Formula	Symmetry	Case	Functional	Remark	Result
beta-gallium(III) oxide	C2/m, #12	Br substituting for O (Br_O), threefold (two octahedral Ga neighbors) O site, charge +1, no free-carrier scattering, averaged over directions	r2SCAN + T-matrix and Boltzmann transport	this method missed its lab check on dopants that give free carriers; the defect's scattering is probably a little low	lattice contribution to the thermal conductivity at 300 K with 1 × 10¹⁷ defects per cm³ 18.7 W/(m·K); lattice thermal conductivity (LTC) with 1 × 10^18 defects/cm^3 at T = 300 K 18.7 W/(m·K); phononic thermal conductivity at 300 K with 1 × 10¹⁹ defects per cubic centimetre 18.2 W/(m·K); phonon thermal conductivity at 300 K and a defect density of 1 × 10²⁰ cm⁻³ 15.2 W/(m·K); lattice thermal conductivity κL (300 K, 1e21 defects/cm³) 8.64 W/(m·K)
amorphous In-Ga-Zn oxide (In:Ga:Zn = 3:2:1)	-	Ga atom (bonded to 5 O; 3.41 Å from the defect) at an O vacancy (charge +2; the missing O was bonded to 1 In and 2 Ga; nearest metals In at 1.9 Å, Ga at 2.2 Å, Ga at 2.7 Å, Ga at 3.4 Å and Ga at 3.5 Å)	LAK on r2SCAN geometries	such values missed their lab check; a learned potential made the glass; includes a lasting rearrangement of the glass	⁷¹Ga NMR quadrupolar coupling parameter C_Q -19.3 MHz
free-standing (011) slab of polar orthorhombic (Pca21) ZrO2 with 8 cation layers	-	polar axis c, bare	r2SCAN on r2SCAN+rVV10 geometries	not checked against measurements; includes the effect of the field from its faces' net charge; it may have no barrier to the lower form; only metastable	surface excess energy per unit area relative to the parent crystal, averaged over both sides 1.690 J/m^2; relative energy ΔE referenced to monoclinic P21/c bulk 548.9 meV per cation
fluorinated silica glass (SiOF) at 7 at.% F (simulated as Si36F8O68)	-	reaction Si-O + H2S → Si-SH + H-O of one molecule with one Si-O bond, at one 1.62 Å bond picked for a low transition state, with the attacked Si bonded to 1 F and 3 O, and the leaving O to 2 Si at an angle of 122° to the bond	rev-vdW-DF2 on r2SCAN+rVV10 geometries	the same calculation in r2SCAN+rVV10 missed its lab check on reaction energies; the glass is a bond-switching model	reaction energy ΔE referenced to the isolated molecule and the bare glass, negative if favorable 0.58 eV
a shorted capacitor of polar (Pca21) Hf0.5Zr0.5O2 (001) between Si-ended CoSi2(001) electrodes	-	8 cation planes thick, ordered alloy, fluorite-type CoSi2 strained to fit the film, abrupt single-domain model, polarization counted from cubic fluorite, with 1/2 H added for each outermost cation at its top interface	TASK on r2SCAN+rVV10 geometries	not checked against measurements; the electrode is strained by up to 5.1%; such voltages were far off in lab checks, mostly with the wrong sign	V_built-in (top-electrode minus bottom-electrode electron barrier, zero electric displacement) -0.36 V
one HF molecule on free-standing graphene with a four-atom hole (one C and its three neighbours)	-	in its physisorption well	RPBE-D3(0) on r2SCAN+rVV10 geometries	-	total spin moment Ms 0.01 μB
one additional H atom incorporated in an amorphous Ti42C17N41 matrix	-	mean over cells, without zero-point energy	DFT-r2SCAN	not checked against measurements; a learned potential made the glass	incorporation energy per atom at the most stable site (H2 gas reference) -0.53 eV
rutile SnO2	P42/mnm	Ga on Sn's site next to Nb on Sn's site, in its lowest form at each charge	HSEsol	not checked against measurements	(+/0) charge transition level above the VBM 0.25 eV; rate of change with pressure of ET − EV for the (+1/0) level -8 meV/GPa; pressure derivative of the (+1/0) level depth below the conduction-band minimum 61 meV/GPa